{"formula": "LaZrIn2", "sg": "P4/mmm", "xc": "r²SCAN", "mean atomic volume [A^3/atom]": 25}
{"formula": "ZnIn2Po4", "sg": "I-4", "xc": "r2SCAN+rVV10", "mean atomic volume [A^3/atom]": 36}
{"formula": "Nb3SI3Br3Cl", "sg": "P3m1", "xc": "r2SCAN+rVV10", "mean atomic volume [A^3/atom]": 28}
{"formula": "Cs2MnSn3O8", "sg": "R3m", "xc": "r2SCAN+U", "mean atomic volume [A^3/atom]": 18}
{"formula": "EuSnS2", "sg": "P21/c", "xc": "r2SCAN+rVV10", "mean atomic volume [A^3/atom]": 25}
{"formula": "La6Cu2Al", "sg": "Immm", "xc": "r²SCAN", "mean atomic volume [A^3/atom]": 30}
{"formula": "Zn3Cr3O8", "sg": "R-3m", "xc": "r2SCAN+U", "mean atomic volume [A^3/atom]": 10}
{"formula": "ordered Mg0.5Hg0.5Cl", "sg": "R-3m", "xc": "r2SCAN+rVV10", "mean atomic volume [A^3/atom]": 27}
{"formula": "Fe5O(PO4)3", "sg": "P-1", "xc": "r2SCAN+U", "mean atomic volume [A^3/atom]": 12}
{"formula": "(NH3OH)3PO4", "sg": "R3c", "xc": "r2SCAN+rVV10", "mean atomic volume [A^3/atom]": 8}
{"formula": "Cs2RbBr3", "sg": "Immm", "xc": "r2SCAN+rVV10", "mean atomic volume [A^3/atom]": 45}
{"formula": "YPuBr6", "sg": "C2", "xc": "r2SCAN+rVV10", "mean atomic volume [A^3/atom]": 36}